Simulation summary

Fe₄Pd₁₅Cu (P4/mmm) by r²SCAN => nearest neighbours (Fe–Pd) 2.67 Å, nearest neighbours (Pd–Pd) 2.72 Å, nearest neighbours (Pd–Cu) 2.73 Å
Ba3Au3P2 (Cmcm) by r2SCAN+rVV10 => nearest neighbours (Au–P) 2.43 Å, nearest neighbours (Ba–Au) 3.31 Å, nearest neighbours (Ba–P) 3.35 Å
TiRh₅Zn₄ (P4/mmm) by r²SCAN => nearest neighbours (Rh–Zn) 2.56 Å, nearest neighbours (Ti–Rh) 2.60 Å
C₁₂H₇Cl₃ (P1̄) by r2SCAN+rVV10 => nearest neighbours (C–H) 1.08 Å, nearest neighbours (C–C) 1.38 Å, nearest neighbours (C–Cl) 1.72 Å
CaScHf2N4 (Imma) by r²SCAN => nearest neighbours (Hf–N) 2.21 Å, nearest neighbours (Sc–N) 2.33 Å, nearest neighbours (Ca–N) 2.38 Å
Cs₂Yb₂AsP (P4mm) by r2SCAN+rVV10 => nearest neighbours (Yb–P) 2.84 Å, nearest neighbours (Yb–As) 2.92 Å, nearest neighbours (Cs–As) 3.66 Å, nearest neighbours (Cs–P) 3.70 Å
Mn₂Ni₂IrPtAl₂ (P4̄m2) by r²SCAN => nearest neighbours (Ir–Al) 2.57 Å, nearest neighbours (Ni–Al) 2.57 Å, nearest neighbours (Mn–Ni) 2.58 Å, nearest neighbours (Mn–Pt) 2.59 Å
CsLiAg2Br4 (I222) by r2SCAN+rVV10 => nearest neighbours (Li–Br) 2.52 Å, nearest neighbours (Ag–Br) 2.54 Å, nearest neighbours (Cs–Br) 3.53 Å
LiLaPdGe₂ (I4̄m2) by r²SCAN => nearest neighbours (Ge–Ge) 2.49 Å, nearest neighbours (Li–Ge) 2.56 Å, nearest neighbours (Pd–Ge) 2.56 Å, nearest neighbours (La–Ge) 3.27 Å
FrInSn (P4/nmm) by r²SCAN => nearest neighbours (In–Sn) 3.05 Å, nearest neighbours (Fr–Sn) 3.87 Å
Ag₂NiTi₂S₆ (P3̄1m) by r²SCAN => nearest neighbours (Ni–S) 2.41 Å, nearest neighbours (Ti–S) 2.45 Å, nearest neighbours (Ag–S) 2.74 Å
Er₂OBr₃ (C2/m) by r2SCAN+rVV10 => nearest neighbours (Er–O) 2.19 Å, nearest neighbours (Er–Br) 2.85 Å
Eu₃U₂O₁₀ (C2/m) by r²SCAN => nearest neighbours (U–O) 2.11 Å, nearest neighbours (Eu–O) 2.37 Å
BaPdSb₂ (Cmcm) by r2SCAN+rVV10 => nearest neighbours (Pd–Sb) 2.67 Å, nearest neighbours (Ba–Sb) 3.61 Å
Ag3WCl8 (C222) by r2SCAN+U+rVV10 => nearest neighbours (W–Cl) 2.28 Å, nearest neighbours (Ag–Cl) 2.48 Å
CeAgAs2 (P4/nmm) by r²SCAN => nearest neighbours (Ag–As) 2.77 Å, nearest neighbours (As–As) 2.87 Å, nearest neighbours (Ce–As) 3.04 Å